First-principles data

A freestanding 1.1 nm thick membrane with (100) surface orientation, made of cubic Mo (Im-3m, cubic) (7 atomic layers) was studied in PBEsol on rescaled r2SCAN geometries (remark: functionals differ widely on its moments), where its density of states at the Fermi level equals 1.09 states/(eV atom).
A freestanding 1.89 nm thick membrane with (111) surface orientation, made of cubic ScAl3 (Pm-3m, cubic) (8 atomic layers, with 3.5 N atoms/nm² adsorbed in an ordered layer on the top face) was studied in r2SCAN, where its density of states at the Fermi level (per atom of the conductor) equals 0.318 states/(eV atom).
Within PBEsol, C atoms randomly occupying interstitial sites in cubic AlNi (Pm-3m, cubic) (11.8 per 100 lattice sites, begun on the site that a learned potential chose) (remark: the interstitials may not be on their most stable site; many interstitials left their starting site; many defects may have changed form on relaxing; a cell changed shape, which a film might not allow) is found to have a density of states at the Fermi level of 0.38 states/(eV atom).
A freestanding 0.61 nm thick membrane with (001) surface orientation, made of tetragonal AlTi (P4/mmm, tetragonal) (indices of the four-atom cell, 3 atomic layers, both faces Al-terminated) was studied in r2SCAN, where its density of states at the Fermi level equals 0.375 states/(eV atom).
Within r2SCAN, a free-standing 4.04 nm thick (110) film of W (Im-3m) (18 atomic layers) is found to have a density of states at the Fermi level of 0.435 states/(eV atom).
Within PBEsol on rescaled r2SCAN geometries, a freestanding 3.98 nm thick membrane with (0001) surface orientation, made of hexagonal MoP (P-6m2, hexagonal) (25 atomic layers, both faces Mo-terminated) is found to have a density of states at the Fermi level of 0.482 states/(eV atom).
amorphous Pt2Si (melt-quenched) was studied in LDA on PBEsol geometries (remark: even the perfect host changes shape in PBEsol, so it may not keep this structure; a learned potential made the glass), where its density of states at the Fermi level equals 0.34 states/(eV atom) and its energy above the I4/mmm crystal equals 0.192 eV/atom.
Randomly distributed substitutional Mo on Al sites in cubic AlRu (Pm-3m, cubic) (11.8 per 100 lattice sites, or 24% of the Al sites) was studied in PBEsol, where its density of states at the Fermi level equals 0.39 states/(eV atom).
Within PBEsol on rescaled r2SCAN geometries, a free-standing 1.13 nm thick (110) film of MoSi2 (I4/mmm) (5 atomic layers, with 5.6 F atoms/nm² adsorbed in an ordered layer on the top face) is found to have a density of states at the Fermi level (per atom of the conductor) of 0.332 states/(eV atom).
An unsupported nanowire of diameter 0.73 nm with its axis along [100], made of cubic Co (Fm-3m, cubic) (14 atoms per repeat) was studied in PBEsol, where its density of states at the Fermi level equals 1.03 states/(eV atom).
Within PBEsol, Ta lattice sites left vacant at random in hexagonal TaN (P-6m2, hexagonal) (11.8 per 100 lattice sites, or 24% of the Ta sites) (remark: a cell changed shape, which a film might not allow) is found to have a density of states at the Fermi level of 0.26 states/(eV atom).
Within PBEsol, randomly distributed substitutional Cl on N sites in cubic ZrN (Fm-3m, cubic) (5.8 per 100 lattice sites, or 12% of the N sites) is found to have a density of states at the Fermi level of 0.35 states/(eV atom).
Within LDA on PBEsol geometries, randomly distributed substitutional Si on Ru sites in cubic RuSi (Pm-3m, cubic) (11.8 per 100 lattice sites, or 24% of the Ru sites) (remark: the lattice partly rebuilt itself on relaxing; a cell changed shape, which a film might not allow; not fully relaxed) is found to have a density of states at the Fermi level of 0.29 states/(eV atom).
Within r2SCAN on PBEsol geometries, N atoms randomly occupying interstitial sites in cubic Rh (Fm-3m, cubic) (2.9 per 100 lattice sites) is found to have a density of states at the Fermi level of 1.2 states/(eV atom).
amorphous HfAl (a-HfAl) (melt-quenched) was studied in LDA on PBEsol geometries (remark: a learned potential made the glass), where its density of states at the Fermi level equals 0.70 states/(eV atom) and its energy above the Cmcm crystal equals 0.191 eV/atom.
Within r2SCAN on PBEsol geometries, Co lattice sites left vacant at random in cubic CoSi2 (Fm-3m, cubic) (12.1 per 100 lattice sites, or 36% of the Co sites) is found to have a density of states at the Fermi level of 0.25 states/(eV atom).
Within LDA on PBEsol geometries, Li lattice sites left vacant at random in cubic AlLi (Fd-3m, cubic) (6.2 per 100 lattice sites, or 12% of the Li sites) is found to have a density of states at the Fermi level of 0.14 states/(eV atom).
Within r2SCAN on PBEsol geometries, randomly distributed substitutional Cl on C sites in hexagonal WC (P-6m2, hexagonal) (5.9 per 100 lattice sites, or 12% of the C sites) is found to have a density of states at the Fermi level of 0.24 states/(eV atom).
A free-standing 0.67 nm thick (111) film of Ir (Fm-3m) (3 atomic layers, with 7.8 O atoms/nm² adsorbed in an ordered layer on the top face) was studied in PBEsol on rescaled r2SCAN geometries (remark: functionals differ widely on its moments), where its density of states at the Fermi level (per atom of the conductor) equals 1.34 states/(eV atom).
A free-standing 0.99 nm thick (001) film of Ru2Si (Pnma) (16 atomic layers, both faces Si-terminated and cut 0.24 Å above the next Ru layer) was studied in RPBE on rescaled r2SCAN geometries, where its density of states at the Fermi level equals 0.841 states/(eV atom).
Within LDA on PBEsol geometries, amorphous Ta36Al24N40 (a-Ta36Al24N40) (melt-quenched) (remark: a learned potential made the glass) is found to have a density of states at the Fermi level of 0.33 states/(eV atom).
Randomly distributed substitutional Zr on Al sites in tetragonal ZrAl3 (I4/mmm, tetragonal) (D023 structure, 5.8 per 100 lattice sites, or 8% of the Al sites) was studied in r2SCAN on PBEsol geometries, where its density of states at the Fermi level equals 0.35 states/(eV atom).
Randomly distributed substitutional Al on Mo sites in cubic AlMo3 (Pm-3n, cubic) (12.0 per 100 lattice sites, or 16% of the Mo sites) was studied in r2SCAN on PBEsol geometries, where its density of states at the Fermi level equals 0.51 states/(eV atom).
A free-standing 0.74 nm diameter [100] nanowire of PtSi (Pnma) (16 atoms per repeat, as Pt8Si8) was studied in r2SCAN (remark: partly reconstructed from the ideal cut), where its density of states at the Fermi level (broadened, with the Fermi level inside its gap) equals 0.116 states/(eV atom).
Within PBEsol, amorphous Ir35Al65 (a-Ir35Al65) (melt-quenched) (remark: a learned potential made the glass) is found to have a density of states at the Fermi level of 0.32 states/(eV atom).
Within PBEsol on rescaled r2SCAN geometries, a freestanding 1.18 nm thick membrane with (001) surface orientation, made of tetragonal NbAs (I41md, tetragonal) (8 atomic layers, unlike faces with the top one Nb-terminated, with 8.3 H atoms/nm² adsorbed in an ordered layer on the top face) (remark: functionals differ widely on its moments) is found to have a density of states at the Fermi level (per atom of the conductor) of 0.615 states/(eV atom).
Within r2SCAN, a free-standing 1.34 nm diameter [110] nanowire of Nb (Im-3m) (36 atoms per repeat) (remark: magnetic here, unlike the bulk, perhaps spuriously; functionals differ widely on its moments) is found to have a density of states at the Fermi level of 0.877 states/(eV atom).
Randomly distributed substitutional Cl on N sites in tetragonal Mo2N (I41/amd, tetragonal) (12.0 per 100 lattice sites, or 36% of the N sites) was studied in LDA on PBEsol geometries (remark: the perfect host distorts too; even the perfect host changes shape in PBEsol, so it may not keep this structure; the lattice partly rebuilt itself on relaxing; a cell changed shape, which a film might not allow; not fully relaxed), where its density of states at the Fermi level equals 0.62 states/(eV atom).
Randomly placed Re atoms on Al sites in Re2Al (I4/mmm) (6.2 per 100 lattice sites, or 19% of the Al sites) was studied in PBEsol, where its density of states at the Fermi level equals 0.45 states/(eV atom).
Within RPBE on rescaled r2SCAN geometries, an unsupported nanowire of diameter 1.19 nm with its axis along [100], made of orthorhombic NiSi (Pnma, orthorhombic) (48 atoms per repeat, as Ni24Si24) is found to have a density of states at the Fermi level of 0.479 states/(eV atom).
A freestanding 2.99 nm thick membrane with (110) surface orientation, made of cubic TiN (Fm-3m, cubic) (20 atomic layers) was studied in PBEsol on rescaled r2SCAN geometries, where its density of states at the Fermi level equals 0.417 states/(eV atom).
Within RPBE on rescaled r2SCAN geometries, a free-standing 0.74 nm diameter [010] nanowire of IrSi (Pnma) (10 atoms per repeat, as Ir5Si5) (remark: functionals differ widely on its moments; its moments gain little, and may vanish with more k-points) is found to have a density of states at the Fermi level of 0.630 states/(eV atom).